Calculated properties

wurtzite AlN co-doped with Zn (8.33% of cation sites) and Zr (8.33% of cation sites), (0001) film, εxx = εyy = -3%, single SQS cell (Al40Zn4Zr4N48), single ferroelectric domain by GGA-PBEsol (remark: the same calculation in r2SCAN+rVV10 missed its lab check) → piezoelectric constant d33,f of a clamped film (along its normal) 3.51 pm/V
V_O in a-InGaZnO4 (cooling rate 3 K/ps), sample-averaged by DD-PBE0 (remark: a learned potential made the glass; not checked against measurements) → long-range migration barrier from the deepest site (charge +2) 1.65 eV
a-InGaZnO (In:Ga:Zn = 1:3:6), O atom (bonded to 1 In, 1 Ga and 1 Zn; 3.34 Å from the defect) at an O vacancy holding one H (charge -1; as H on metal; the missing O was bonded to 2 Ga and 2 Zn; nearest metals Ga at 1.3 Å, Zn at 1.8 Å, Zn at 2.0 Å, Zn at 3.1 Å and Ga at 3.6 Å) by r²SCAN (remark: such values missed their lab check; a learned potential made the glass; metals trap two of the electrons, and in HSE06 such forms are almost never as stable as charge +1; includes a lasting rearrangement of the glass) → quadrupole coupling C_Q of ¹⁷O 4.85 MHz, field-gradient asymmetry η 0.32
tetragonal (P42/nmc) phase of HfO2 doped with Be on 3.12% of cation sites, with 1.56% of the O sites vacant for charge compensation, polar-phase (001) in-plane lattice, ε∥ = -2%, this phase in its lowest-energy epitaxial orientation, single quasirandom Hf31BeO63 supercell by LDA (remark: not checked against measurements; the tetragonal cell is distorted, and is tetragonal only on average) → mean optical permittivity 5.11
Pb-doped antipolar orthorhombic Pbca ZrO2 with 9.38% Pb on the cation sites and 4.69% charge-compensating O vacancies on the O sites, zero stress, one Zr29Pb3O61 special quasirandom structure (SQS) by LDA (remark: not checked against measurements) → energy relative to the polar Pca21 phase -9.6 meV per formula unit
W2CoB2 (Immm), (001) top surface, current in that plane and perpendicular to [100], single crystal with fully diffuse surfaces by r2SCAN + a Boltzmann size-effect model (remark: not checked against measurements; its bulk resistivity comes from a calculation that missed its lab check) → square-wire resistivity at 295 K (5 nm wide) 27.1 μΩ cm, square-wire resistivity at 295 K (10 nm wide) 20.0 μΩ cm, square-wire resistivity at 295 K (20 nm wide) 16.5 μΩ cm
aqueous oxidation of the Si-P bond of SiH2(OH)-PH2 (a cluster model of phosphorus-doped silicon) by H2O2, extra explicit H2O: 3, etchant: 1 mol/L, path: alternative to lowest found, mechanism: multistep oxidation by LC-ωPBE-D3(BJ)/SMD//B3LYP-D4 (remark: this method missed its lab check) → Gibbs energy barrier at 25 °C (largest rise from the reactants or any minimum reached first) 145.2 kJ/mol
ZnO, aluminum–vacancy complex (Al_Zn–V_Zn), global-minimum configuration found for each charge state by HSEsol (remark: not checked against measurements) → relaxation volume (charge 0) -1.3 Å³, slope of the formation energy with tensile biaxial strain in the (001) plane (charge 0) -2 meV/%, slope of the formation energy with tensile strain under uniaxial stress along [100] (charge 0, minimum over orientations) -14 meV/%, slope of the formation energy with tensile strain under uniaxial stress along [100] (charge 0, maximum over orientations) 12 meV/%
diamond cubic Si (Fd-3m), C on Si's site next to interstitial N, charge 0, spin 1/2, about C1 symmetry by HSE06 → net spin on all the C atoms 0.03 electrons, net spin on all the N atoms 0.02 electrons, net spin on all the Si atoms 0.94 electrons
SiC (P6_3mc, no. 186), knocked-on carbon atom, 4H polytype, on one of the polytype's inequivalent sites, bonded to 4 Si, 192-atom cell at 0 K, kicked about 3° off [11-20], 36° from pointing at a bonded neighbour, on a line that passes 0.2 Å from the C atom 3.1 Å ahead by r2SCAN molecular dynamics → farthest excursion of the struck atom (after a recoil of 11.9 eV) 1.31 Å, farthest excursion of the struck atom (after a recoil of 14.3 eV) 1.53 Å, farthest excursion of the struck atom (after a recoil of 17.2 eV) 1.87 Å, farthest excursion of the struck atom (after a recoil of 18.8 eV) 2.26 Å, farthest excursion of the struck atom (after a recoil of 20.6 eV) 2.94 Å
RuH(CO) + H⁻ channel of DEA to gaseous RuH2(CO) by ωB97M-V//ωB97X-D3(BJ) (remark: not checked against measurements) → thermochemical threshold energy at 0 K 2.09 eV
clean bixbyite In2O3(111), reaction InCl3* + en(g) → InCl3(en)* (en = ethylenediamine) at a top In atom (originally bonded to 5 O), in-plane supercell area: 1.78 nm2 by rev-vdW-DF2//r2SCAN+rVV10 (remark: not checked against measurements; a state may be metastable; the last uptake includes an O atom's return to its site) → reaction energy of the ligand's uptake -2.30 eV
amorphous SiO2 with a surface Si-CH3 density of 4.1 nm⁻², etch step (*O)3Si(CH3) + H2O(g) → (*O)3Si(OH) + CH4(g) (H2O replacing CH3), Si site, reactant r(Si-O) = 1.62, 1.64, 1.67 Å and r(Si-C) = 1.85 Å, rupture of the 1.85 Å bond, A_cell = 1.45 nm² by HSE06-D3(BJ)//r2SCAN+rVV10 with a ωB97M-V cluster correction (remark: r2SCAN+rVV10 missed its lab check on barriers; may include the release of crowding strain; one patch of a glass that a learned potential made; one site of one small amorphous model) → activation barrier (from the adsorbed state) 2.24 eV, transition-state energy (relative to the separated reactants) 1.89 eV, reverse barrier (from the adsorbed products) 3.31 eV
ZrHfO4 (P-1, no. 2), phosphorus-for-hafnium substitution (P_Hf), alloy with ordered site occupancies by r2SCAN with HSE06 band edges (remark: this method missed its lab check on levels) → zero phonon line (hole capture at charge -1) 2.75 eV, relaxation energy (hole capture at charge -1) 1.16 eV, mean phonon energy (hole capture at charge -1) 74 meV, lower bound on the Huang Rhys factor (hole capture at charge -1) 15.7, classical barrier to nonradiative capture (hole capture at charge -1) 0.54 eV, emission width at 300 K (hole capture at charge -1) 0.73 eV
an isolated pair of neutral Sc and Cr atoms, lowest electronic state found, head-on collision, by centre-of-mass energy by scalar-relativistic LDA (remark: not checked against measurements) → distance of closest approach (at 1000 eV) 0.493 Å, distance of closest approach (at 3000 eV) 0.3304 Å
PH2(ads) on Mo(110) by RPBE//rev-vdW-DF2 (remark: the same calculation in rev-vdW-DF2 missed its lab check) → formation energy (against PH3(g) and H2(g)) -1.48 eV
F in place of one Si atom in the top plane of the Si-terminated Mo3Si(110) surface, F relaxes off the site by RPBE on rescaled rev-vdW-DF2 geometries (remark: the same calculation in rev-vdW-DF2 missed its lab check on pure metals) → substitution energy (F taken from gaseous HF minus ½ H2, Si returned to solid Si) 1.41 eV, segregation energy (from the like site 3.2 Å deep, negative if this site is favored) -3.79 eV
gaseous ReF by ωB97M(2)//PBE0-D3(BJ) (remark: a ground state's spin is unsure) → energy of the septet relative to the quintet 14.6 kJ/mol
TiSi2 (Fddd, no. 70), freestanding 1.7-nm-thick (001)-oriented thin film, a < b < c setting, 8 atomic layers thick, ordered N adlayer on the top surface at 5.1 atoms/nm², T = 300 K, transport along [100] by r²SCAN (remark: not checked against measurements; magnetic here, unlike the bulk, perhaps spuriously; functionals differ widely on its moments) → ballistic conductance per width (Fermi level shifted by -0.2 eV) 11.6 G₀/nm, ballistic conductance per width (Fermi level shifted by -0.1 eV) 11.0 G₀/nm, ballistic conductance per width (Fermi level shifted by +0.1 eV) 9.86 G₀/nm, ballistic conductance per width (Fermi level shifted by +0.2 eV) 10.6 G₀/nm
Si dangling bond backed by three Si atoms near the interface of SiO2 on Si0.75Ge0.25(001) under strain to Si, 0.8 Å into the Si0.75Ge0.25 from interface 2, total charge 0, reaction: Si• + HF → Si-F + H by HISS (remark: one path at one site in one model; the released atom ends up bonded, not free; not checked against measurements) → forward barrier 1.26 eV
a-HfO2 (6.7 OH/nm²), reaction Ru(C6H6)(chd) → Ru(C6H6)* + chd (Ru(C6H6)(chd) = (benzene)(1,3-cyclohexadiene)ruthenium), 1.19 nm² periodic slab model by rev-vdW-DF2//r2SCAN+rVV10 (remark: r2SCAN+rVV10 missed its lab check on barriers; a higher saddle may lie on the way; a lower path may exist; a structure isn't fully relaxed; crowded by its periodic images; one patch of a glass that a learned potential made; the saddle covers only part of the step; the saddle may be that of another motion) → activation barrier (from the adsorbed state) 2.87 eV, transition-state energy (relative to the separated reactants) 1.86 eV
hydroxylated α-Al2O3(0001) (15.3 bridging OH/nm²), surface O atom (bonded to H and Al, and to W of the adsorbate; donating an H bond to O; 0.5 Å above the adsorbate-free surface's top heavy atom) beside intact adsorbed WF6, coverage 0.73 × 10¹⁴ cm⁻² by r2SCAN on r2SCAN+rVV10 geometries (remark: a bond of the surface opens) → Bader charge of O (ground state) -1.31 e, Bader charge of O (with the core hole, counting its charge) -0.83 e
polar orthorhombic ZrO2 (No. 29) with La on 6.25% of cation sites, filling adjacent cation planes perpendicular to the b axis one after another, and compensating vacancies on 1.56% of O sites, Zr30La2O63 cell at its equilibrium lattice parameters by r2SCAN+rVV10 → mean Bader charge of La 2.14 e, mean Bader charge of Zr 2.68 e, mean Bader charge of O -1.35 e
gaseous GeHBr, name: bromogermylene by ωB97X-D3(BJ) → Hirshfeld charge on the Ge atom 0.28 e, Hirshfeld charge on the H atom -0.10 e, Hirshfeld charge on the Br atom -0.18 e
CH3C(CH3)O* → CH3C(CH2)O* + H* on Cu(111) by r2SCAN+rVV10//rev-vdW-DF2 (remark: not checked against measurements) → reaction energy (each species adsorbed separately) -0.04 eV
(Al, Ta) co-doped monoclinic ZrO2 (P21/c) with 6.25% Al and 6.25% Ta on the cation sites, polar-phase (001) in-plane lattice, ε∥ = +2%, this phase in its lowest-energy epitaxial orientation, single quasirandom Zr28Al2Ta2O64 supercell by HSE06 on r2SCAN+rVV10 geometries (remark: not checked against measurements) → theoretical band gap (counting any defect levels) 5.19 eV
Ta(NtBu)(NEt2)3 adsorbed on hydroxylated bixbyite Y2O3(111), with 3.1 bridging OH per nm², undissociated, 0.52 molecules/nm² by r2SCAN+rVV10 → shortest bond from adsorbate H to surface Y 2.72 Å, shortest hydrogen bond (O-H···N, from the surface's H to the acceptor) 2.15 Å, largest change in Ta-N bond length on adsorption 0.019 Å
reaction PtSi(s) + Pt(MeCp)(CH3)3(g) → Pt2Si(s) + 5 C(s) + 4 CH4(g) by rev-vdW-DF2 (remark: this method missed its lab check, putting depositions too far uphill) → electronic reaction energy -5.59 eV, reaction free energy with each gas at 1 bar (200 °C) -7.23 eV, reaction free energy with each gas at 1 bar (300 °C) -7.54 eV, reaction free energy with each gas at 1 bar (400 °C) -7.83 eV
Sr5Ti4O13 in the Ruddlesden-Popper structure, (001) film at +0.5% biaxial strain, space group Ccc2, the ideal Ruddlesden-Popper cell's axes a ≤ b by r2SCAN+rVV10 (remark: not checked against measurements; functionals disagree on whether it's polar; its symmetry isn't settled) → mean polar displacement of Ti along a 0.022 Å, mean polar displacement of Ti along b 0.022 Å, mean polar displacement of Ti along c 0.000 Å
amorphous Ga2O3, O atom (of a hydroxyl; neighbours Ga at 2.01 Å (which has 5 O), Ga at 2.07 Å (5 O); H at 0.974 Å; 0.97 Å from the defect) at interstitial H (charge +1; as a hydroxyl; nearest metals Ga at 2.5 Å, Ga at 2.6 Å, Ga at 2.6 Å, Ga at 3.2 Å and Ga at 3.3 Å) by r2SCAN with half a core hole (remark: such values missed their lab check; a learned potential made the glass) → shift of the onset of the O K-edge absorption (relative to the same atom without the defect) 1.37 eV, shift of the centroid of the O K-edge absorption (relative to the same atom without the defect) 0.95 eV
amorphous In-Ga-Zn oxide (In:Ga:Zn = 5:1:6), Zn atom (bonded to 4 O; 3.40 Å from the defect) at an O vacancy holding two H (charge +2; as one H on metal and a hydroxyl; the missing O was bonded to 3 In; nearest metals In at 2.0 Å, In at 2.3 Å, In at 2.6 Å, In at 2.9 Å and In at 3.3 Å) by HSE06 on r2SCAN geometries (remark: such values missed their lab check; a learned potential made the glass) → quadrupole coupling C_Q of ⁶⁷Zn 23.9 MHz
the gas-phase reaction SiCl(CH3)3 + Si(O)(OSiH3)3 → SiCl(CH2)(CH3)2 + Si(OH)(OSiH3)3, second reactant: a molecular model of a non-bridging oxygen, which is an Si-O radical; surface modeled: silica by ωB97M-V//ωB97X-D3(BJ) → Eckart tunneling factor at the highest transition state (100 °C) 1, Eckart tunneling factor at the highest transition state (200 °C) 1, Eckart tunneling factor at the highest transition state (300 °C) 1, Eckart tunneling factor at the highest transition state (400 °C) 1